DFT results

We ran r2SCAN+D3(BJ) on Sc6Sb3AsSe2(010) (space group C2/m, No. 12) (11.8 Å thin film) and found that its work function is 3.69 eV.
When NiMgSi(010) (space group Pnma, No. 62) (9.9 Å thin film) is calculated with TM, the work function is 4.39 eV.
When AlNiPt2Co2(010) (space group C2/m, No. 12) (5.5 Å thin film) is calculated with DFT (PBEsol), the work function is 5.10 eV.
When the Sb_S defect (2-fold site) in a sheet of Sn2S3 (1 of 18 replaced) is calculated with hybrid DFT (HSE06) (remark: doubtful), the work function is 4.97 eV.
We ran DFT-LDA on a (001) slab of Ni6Fe5Ge (thickness ≈ 10 Å, indices referred to the ordered cell) and found that its work function is 4.63 eV.
We ran r2SCAN+SOC on the (100) surface of Au2Pd3Sn2 (space group C2/m) (9.0 Å film) and found that its work function is 4.63 eV.
We ran hybrid DFT (HSE06) on the (110) surface of Pt5Al (space group C2/m) (10.9 Å film) and found that its work function is 5.15 eV.
When Ga3PtSr(100) (space group Cmcm, No. 63) (9.4 Å thin film) is calculated with HSEsol, the work function is 3.89 eV.
We ran DFT (PBEsol) on AlAg2Au5(100) (space group Pbam, No. 55) (5.6 Å thin film) and found that its work function is 4.66 eV.
We ran BLYP on the (110) surface of Co3Cu4 (space group Imm2) (10.1 Å film) and found that its work function is 4.49 eV.
We ran DFT (r2SCAN) on a (001) slab of Ni5Pt6Mo (t_film ≈ 11 Å, surface ∥ parent {110}_tet, Co replacing the outermost Ni) and found that its work function is 4.95 eV.
We ran SCAN+rVV10 on a 2D sheet of SnTe2 (space group R-3m, No. 166) (thickness of 2 layers) and found that its work function is 4.97 eV.